Computed values

Crystal & Space group & System & Functional & Remark & DFT-RPBE energy of side-by-side CH4 dissociation products [eV] \\
\hline
hexagonal AcCuGe & P6_3/mmc & (10-12)-oriented surface & RPBE & - & 0.54 \\
Y2Pd2In & P4/mbm & (001) surface & RPBE & - & -0.13 \\
C15 LaPt2 & - & (111)-oriented surface & RPBE & on (111), nearest to La and Pt & 0.06 \\
orthorhombic Nd2NiRhC4 & Pmm2 & (100)-oriented surface & RPBE & - & -0.74 \\
orthorhombic LaIrSb & Pnma & (101)-oriented surface & RPBE & - & 0.62 \\
orthorhombic Mg2NbIr3Sb3 & Imm2 & (010)-oriented surface & RPBE & - & 0.41 \\
Tb2Mg3Ni2 & Cmmm & (010) surface & RPBE & - & -0.07 \\
PaPt3Ge & P4mm & (001) surface & RPBE & - & 0.53 \\
Yb2Cu2In & P4/mbm & (201) surface & RPBE & - & 0.64 \\
tetragonal Th2InGe2 & P4/mbm & (100)-oriented surface & RPBE & - & 0.33 \\
hexagonal LaPd2Al3 & P6/mmm & (0001)-oriented surface & RPBE & - & 1.02 \\
tetragonal ThMgSb & I4/mmm & (001)-oriented surface & RPBE & - & 0.79 \\
Heusler Pd2HfAl & Fm-3m & (110)-oriented surface & RPBE & - & -0.01 \\
tetragonal Pd8Sb & I4/mmm & (301)-oriented surface & RPBE & - & 0.72 \\
cubic LaPd2 & Fd-3m & (100)-oriented surface & RPBE & - & 0.06 \\
cubic Rh3In3Ge4 & Im-3m & (111)-oriented surface & RPBE & on (111), nearest to Rh & 1.46 \\
NdNiBN & P4/nmm & (001) surface & RPBE & - & 1.44 \\
tetragonal Zr2Pt2In & P4/mbm & (201)-oriented surface & RPBE & - & 0.44 \\
orthorhombic NdNiC2 & Amm2 & (111)-oriented surface & RPBE & - & 0.22 \\